Q: What does r²SCAN+SOC give for cubic Ta-Ru-In compound TaRu2In (#225) (+2.25% shear strain between [110] and [001]) (remark: doubtful: the average over energy may be far from the value at the Fermi level itself, and can even change the other way)?
A: The density of states within about 0.2 eV of the Fermi energy is 0.120 states/eV per atom.

Task: estimate the r2SCAN result for rhombohedral Mo3TaC2N2 (#166).
Answer: density of states within about 0.2 eV of the Fermi energy 0.531 states/eV per atom

Q: What does r2SCAN give for rhombohedral Ta-Mo compound Ta2Mo5 (#166) (+2% biaxial strain in the (10-10) plane, other dimensions held)?
A: The density of states within about 0.2 eV of the Fermi energy is 0.442 states/eV per atom, the elastic strain energy is 21.53 meV atom⁻¹ and the average in-plane normal stress (+ tensile, − compressive) is 10.47 GPa.

Task: estimate the TM result for tetragonal Ti-Ni-Al compound TiNi4Al5 (#123) (-1% biaxial strain in the (001) plane).
Answer: density of states within about 0.2 eV of the Fermi energy 0.504 states/eV per atom

Q: What does rMS-RPBEl give for hexagonal Hf4CrC2Te (#187) (on the lattice of Hf4AlC2Te)?
A: The density of states within about 0.2 eV of the Fermi energy is 0.421 states/eV per atom, the spin polarisation near the Fermi level is -0.23 % and the maximum spin magnetic moment on a single atom is 3.385 μB.

Q: What does OFR2 give for tetragonal Co-Au compound CoAu5 (#123)?
A: The density of states within about 0.2 eV of the Fermi energy is 0.402 states/eV per atom, the spin polarisation near the Fermi level is -37.93 % and the maximum spin magnetic moment on a single atom is 1.895 μB.

Task: estimate the HSEsol result for ScCu2GeP (I4mm) (on the lattice of YCu2GeP).
Answer: density of states within about 0.2 eV of the Fermi energy 0.425 states/eV per atom

Q: What does PBEsol give for Ni5PdSi3 (Amm2)?
A: The density of states within about 0.2 eV of the Fermi energy is 0.303 states/eV per atom.

Q: What does WC give for FeSi-type chromium monogermanide (-3% biaxial strain in the (001) plane)?
A: The density of states within about 0.2 eV of the Fermi energy is 0.927 states/eV per atom, the spin polarisation near the Fermi level is 27.82 % and the maximum spin magnetic moment on a single atom is 0.641 μB.

Task: estimate the PBEsol result for rhombohedral Nb4C3P (#166).
Answer: density of states within about 0.2 eV of the Fermi energy 0.431 states/eV per atom, Hill-averaged shear modulus GH 138.2 GPa, E_VRH 353.7 GPa, elastic stiffness coefficient c11 475.4 GPa, elastic stiffness coefficient c12 140.5 GPa and elastic stiffness coefficient c13 189.3 GPa

Task: estimate the HSEsol result for orthorhombic W-Ru-Ni compound W2Ru5Ni (#38) (+2% biaxial strain in the (001) plane, other dimensions held) (remark: doubtful: the average over energy may be far from the value at the Fermi level itself, and can even change the other way).
Answer: density of states within about 0.2 eV of the Fermi energy 0.444 states/eV per atom

Task: estimate the r2SCAN result for orthorhombic W-Ti-Al compound WTi2Al3 (#38) (-1.2% uniaxial strain along [001]).
Answer: density of states within about 0.2 eV of the Fermi energy 0.630 states/eV per atom, elastic strain energy 0.845 meV atom⁻¹ and tension-positive uniaxial stress -1.335 GPa